First-principles data

Within r²SCAN, the (010) face of SnSrS2 (P21/c, no. 14) (17.5 Å thick film) is found to have an E_vac − E_VBM of 4.1 eV.